DFT results

formula; symmetry; system; theory; remark; direction-averaged in-plane stress σip (positive for tension) [GPa]
Cu2GaAlO4; C2/m; -1.5% biaxial strain in the (001) plane, other dimensions held; DFT (PBE); doubtful; -7.423
VTa3O10; Pm, no. 6; -1.6% biaxial strain in the (001) plane; DFT (PBEsol); -; -6.318
RuMoN2; Cmc21, no. 36; +2% biaxial strain in the (001) plane, other dimensions held; SevenNet-l3i5 (machine-learned potential); doubtful: it relaxed to a cell whose proportions differ from the given one's by over 8%; 8.341
MoPd2NiGe2; P-4m2; -2.4% biaxial strain in the (100) plane, other dimensions held; DFT (PBEsol); -; -10.60
Ge3N4; I-43d; -2.25% biaxial strain in the (110) plane; DFT (PBE); -; -9.325
orthorhombic barium titanate; -; +3% biaxial strain in the (001) plane; DFT (PBEsol); -; 9.088
PbGe5; P21, no. 4; +2% biaxial strain in the (001) plane, other dimensions held; DFT (PBEsol); -; 2.453
SnGeSb2Te5; Cm, no. 8; +2% biaxial strain in the (010) plane; DFT (PBEsol); -; 1.430
ordered In1.5Ga0.5O3; R3, no. 146; +3% biaxial strain in the (0001) plane; DFT (PBE); -; 8.983
Y3LuO6; R3; +3.6% biaxial strain in the (0001) plane, other dimensions held; DFT (PBE); -; 11.83
Cu6Ca2P5; I4/mmm, no. 139; +2% biaxial strain in the (001) plane; DFT (PBE); doubtful; 2.935
γ-CuBr; F-43m; +2% biaxial strain in the (111) plane, other dimensions held; DFT (PBE); doubtful; 1.879
AuAg3In; R3m; +1.5% biaxial strain in the (0001) plane, other dimensions held; DFT (PBEsol); -; 3.010
Ga3AsSb2; I-4m2, no. 119; +3% biaxial strain in the (001) plane, other dimensions held; LAK; -; 3.241
NbTa3N4O4; Cm, no. 8; -2% biaxial strain in the (100) plane; r2SCAN meta-GGA; -; -7.024
GePbCSn; P-4m2, no. 115; -0.8% biaxial strain in the (001) plane; DFT (PBE); -; -0.572